DFT results

We ran r2SCAN+rVV10 on Sc2ZrTe4 (C2/m) and found that its Bader partial charge averaged over Sc sites is 1.60 e, its Bader partial charge averaged over Zr sites is 1.46 e and its Bader partial charge averaged over Te sites is -1.16 e.